ThPtIn (P6̄2m) / r2SCAN meta-GGA / net spin moment: 0.00 μ_B/atom
Na₃Sm₂(BO₃)₃ (Ima2) / DFT (PBEsol) / average volume per atom: 11.5 Å³ per atom
Tl₅Se₂ (R3̄m) / DFT (PBEsol) / formation energy from the elements: -0.21 eV per atom
Cs₂LiAuO₂ (Fmmm) / r2SCAN meta-GGA / density ρ: 5.44 g/cc / signed distance to the hull of all other phases (positive above): 44 meV atom⁻¹ / cohesion energy: 3.26 eV per atom
trigonal BaSi₂, face: (0 0 1) / r2SCAN meta-GGA / surface energy of the most stable (001) termination: 0.91 J m⁻²
Sc₃As₂S (Immm) / phonons alone in r²SCAN, at 300 K / electron MFP at 300 K from r²SCAN: 11.6 nm
Be(BF₄)F (Cc) / r²SCAN+rVV10 / formation energy from the elements: -3.22 eV per atom
SrPd₂Al₂ (I4/mmm) / r2SCAN meta-GGA / width of the energy window where the principal components of Re ε differ in sign: 0.00 eV / CIELAB chroma: 14 / perceptual lightness L*: 91 / a*: -3 / yellowness (b*): 14 / minimum principal-axis plasma energy ħω_p,min: 3.85 eV